compound; symmetry; theory; result
Yb₃Au₄; R-3, rhombohedral; DFT (r2SCAN); volume 22.4 Å³/atom
Na2GeIrO6; P21/c; DFT (r2SCAN); formation energy -1.37 eV/atom
SrCdHf₂O₆; Pmc2₁, orthorhombic; DFT (r2SCAN); volume 13.0 Å³/atom
Sc₂RhSi₂; Immm, orthorhombic; DFT (r2SCAN); formation energy -0.99 eV/atom